Q: What does r²SCAN+rVV10 give for AsEt3 adsorbed on α-cristobalite SiO2(101) with 4.9 single silanols per nm² (coverage 0.61 per nm², intact) (remark: this method missed its lab check)?
A: The adsorption energy (negative if bound) is -0.71 eV.

Task: estimate the ωB97X-D3(BJ) result for gaseous Ru(EtCp)Et⁻ (doublet, anion of: ethyl(ethylcyclopentadienyl)ruthenium).
Answer: Hirshfeld charge on the Ru atom 0.11 e, Hirshfeld charge on the ethylcyclopentadienyl ligand -0.70 e, Hirshfeld charge on the ethyl ligand -0.41 e, Hirshfeld spin population on the Ru atom 0.79, Hirshfeld spin population on the ethylcyclopentadienyl ligand 0.12 and Hirshfeld spin population on the ethyl ligand 0.09

Q: What does transition-state theory on r²SCAN+rVV10 give for the reaction O-[C4H12NSi]* + AlMe3 → O-AlMe2* + [C4H12NSi]Me (AlMe3 = trimethylaluminium) at a full inhibitor layer of bis(dimethylamino)dimethylsilane (bound by SiMe2(NMe2)2 + H* → SiC4H12N* + C2H7N; 1.8 per nm²) on amorphous Al2O3 with 7.2 OH per nm² (1.11 nm² cell, gas at 10 Pa) (remark: not checked against measurements; from a constrained structure, not a true saddle; one patch of a glass that a learned potential made; the slab has a lower form; with estimated vibrations)?
A: The log10 of the prefactor of the reaction from the adsorbed state in s⁻¹ (250 °C) is 13.1 and the log10 of the rate constant of the reaction from the adsorbed state in s⁻¹ (250 °C) is -5.4.

Q: What does hybrid DFT (HSE06) give for Au_Ga in gallium nitride (net spin 3 μB at charge +1 and 2 μB at charge 0)?
A: The transition level above valence band (+1/0) is 0.83 eV and the transition level below conduction band (+1/0) is 2.38 eV.

Q: What does r²SCAN+rVV10 give for a free-standing (100)-oriented film of polar orthorhombic HfO₂ (Pmn21, 3 cation layers thick) (indexed on a 3.4 × 5.1 × 3.8 Å cell, bare) (remark: not checked against measurements; it may have no barrier to the lower form; only metastable)?
A: The mean bond length of O bound to 2 cations (at the surface) is 2.01 Å, the mean Bader charge of O bound to 2 cations (at the surface) is -1.26 e, the mean bond length of O bound to 3 cations (at the surface) is 2.22 Å and the mean Bader charge of O bound to 3 cations (at the surface) is -1.33 e.

Q: What does rev-vdW-DF2 give for Ir(CH3C(O)CC(CH3)O)(cod) adsorbed on Ir(111) (cod: 1,5-cyclooctadiene)?
A: The shortest bond from adsorbate Ir to surface Ir is 2.62 Å, the shortest bond from adsorbate O to surface Ir is 2.09 Å, the shortest bond from adsorbate C to surface Ir is 2.10 Å, the longest C-C bond length within the adsorbate is 1.54 Å, the longest C-O bond length within the adsorbate is 1.31 Å and the Ir-O bond length within the adsorbate is 2.14 Å.

Q: What does ωB97M-V//ωB97X-D3(BJ) give for H loss from AsHF⁺ to give AsF⁺ in the gas phase (remark: not checked against measurements)?
A: The dissociation energy at 0 K is 2.84 eV.

Task: estimate the DFT (PBEsol) result for F substituting for Si in an off-center position in titanium monosilicide (space group Pnma) (remark: not checked against measurements).
Answer: formation energy relative to that of F's most stable site (extreme Ti-rich limit, where a native defect costs no energy) 0.00 eV, formation energy relative to that of F's most stable site (extreme Si-rich limit, where a native defect costs no energy) 1.29 eV and formation energy relative to that of F's most stable site (chemical potentials midway between their two extremes) 0.00 eV

Task: estimate the rev-vdW-DF2//r²SCAN+rVV10 result for the reaction [C6H6N]* + MoCl5 → Cl* + [C6H6N]MoCl4* at a full inhibitor layer of aniline (bound by aniline + OH* → C6H6N* + H2O; 3.9 per nm²) on amorphous Ta2O5 with 4.7 OH per nm² (1.27 nm² cell) (remark: not checked against measurements; from a constrained structure, not a true saddle; one patch of a glass that a learned potential made; the slab has a lower form; the top may be a constrained point on the way into the layer).
Answer: transition-state energy (relative to the separated reactants) 0.01 eV

Q: What does r²SCAN-D4//ωB97X-D3(BJ) give for the gas-phase dissociative ionization e⁻ + iPrCpH → C8H11 (SMILES C[C](C)C1=CC=CC1) + H⁺ + 2 e⁻ (parent molecule: 1-isopropylcyclopentadiene)?
A: The thermochemical threshold energy at 0 K is 16.51 eV.

Q: What does scalar-relativistic ωB97M-V give for the isolated neutral La–Tl diatomic system (lowest electronic state found, classical scattering by the repulsive part of the potential, by centre-of-mass energy) (remark: not checked against measurements)?
A: The momentum-transfer cross section (at 100 eV) is 6.24 Å², the momentum-transfer cross section (at 300 eV) is 4.01 Å², the momentum-transfer cross section (at 1000 eV) is 2.34 Å² and the momentum-transfer cross section (at 3000 eV) is 1.31 Å².

Q: What does DD-PBE0 give for the O-site N dopant in amorphous InGaZnO (In/Ga/Zn = 1/1/2) (at an O site originally bonded to Zn at 1.96 Å, Zn at 1.97 Å, Zn at 2.12 Å, In at 2.17 Å, Fermi level at the conduction band minimum, against ½N2 and ½O2) (remark: a learned potential made the glass; not checked against measurements, and a related check on crystals missed; one site in one model)?
A: The formation energy (charge +1) is 6.69 eV and the formation energy (charge -1) is 3.40 eV.

Q: What does rev-vdW-DF2 give for the reaction CH2C(C)NCHC* → CHC(C)NCHC* + H* on Ni(111)?
A: The C-H distance in the transition state (breaking bond) is 1.78 Å, the magnitude of the transition state's imaginary frequency (rigid slab) is 793 cm-1, the net Bader charge on the adsorbate in the transition state is -1.13 e and the zero-point correction to the forward barrier is -0.15 eV.

Task: estimate the HSE06 ΔSCF on r²SCAN geometries result for an In atom (neighbours O at 2.03, 2.06, 2.23, 2.29, 2.31 and 2.35 Å; nearest metal Zn at 2.99 Å; 2.68 Å from the defect) at interstitial H (charge +1; as a hydroxyl; nearest metals In at 2.7 Å, In at 2.7 Å, In at 2.8 Å, In at 3.2 Å and Ga at 3.4 Å) in amorphous In-Ga-Zn oxide (In:Ga:Zn = 2:1:1) (remark: not checked against measurements; a learned potential made the glass; without the cell's charged background, about 0.2 eV higher per unit of positive charge).
Answer: core-level In 3d binding-energy shift (relative to its element's mean in the defect-free film) 0.25 eV

Q: What does HSE06 on r²SCAN geometries give for an O atom (bonded to 4 Zn; 3.16 Å from the defect) at interstitial H (charge -1; as a hydroxyl; nearest metals Zn at 2.5 Å, Ga at 2.6 Å, Zn at 2.6 Å, Ga at 2.8 Å and In at 2.8 Å) in amorphous InGaZnO₄ generated with a cooling rate of 270 K/ps (remark: such values missed their lab check; a learned potential made the glass; it may ionize in a larger cell; metals trap two of the electrons, and in HSE06 such forms are almost never as stable as charge +1)?
A: The quadrupole coupling C_Q of ¹⁷O is -2.67 MHz.

Task: estimate the hybrid DFT (HSE06) result for interstitial N inside the layer in free-standing monolayer MoSi2N4 (remark: the same atoms are lower as another defect; not checked against measurements).
Answer: formation energy when neutral (from N2 gas) 6.18 eV